Calculated properties

Sc2TiPt2In3 (space group Amm2)
functional: r2SCAN
Sc 3d partial density of states at the Fermi level per eV per Sc atom: 0.49
Ti 3d partial density of states at the Fermi level per eV per Ti atom: 0.97
Pt 5d partial density of states at the Fermi level per eV per Pt atom: 0.15
In 5s partial density of states at the Fermi level per eV per In atom: 0.026
In 5p partial density of states at the Fermi level per eV per In atom: 0.24

C9H13NO6S (space group P21)
functional: r²SCAN+rVV10
electron effective mass for density of states calculations: 10 mₑ
CB effective density of states at 300 K: 8.3e+20 cm⁻³
energy separation between the two lowest conduction bands: 0.00 eV
hole effective mass: 17 mₑ
mh* (DOS): 12 mₑ
Nv at 300 K: 9.9e+20 cm⁻³

3R-molybdenum ditelluride
functional: r²SCAN+rVV10
mn* parallel to the (001) plane: 0.65 mₑ
me* along c: 0.62 mₑ

TlV5Se8 (space group Cm)
functional: r2SCAN
shear modulus: 31.5 GPa
modulus of elasticity: 79.5 GPa
Poisson ratio (ν): 0.26
volumetric mass density: 6.08 g/cm3
bulk modulus: 55.3 GPa
universal anisotropy index (5G_V/GR + KV/KR − 6): 0.42

Ra2TiTaO6 (space group I4/mmm)
functional: r²SCAN+U
average volume per atom: 14.2 Å3/atom

Cs2PdCl2F4 (space group I4/mmm)
functional: r²SCAN shifted to the HSE06 gap
refractive index in the long-wavelength limit: 1.80
high-frequency dielectric constant ε∞: 3.23
n(589 nm): 1.87
Δn (long-wavelength limit): 0.297
birefringence value (Δn) at λ = 589 nm: 0.396
Vd: 13

Rb2ThUN4 (space group P2/m)
functional: r2SCAN
me*: 5.20 mₑ

Ti3NiIr2In2Ga (space group Amm2)
functional: r2SCAN
CIE L*: 79
a* value: 1
yellowness (b*): 1
CIELAB chroma C*: 1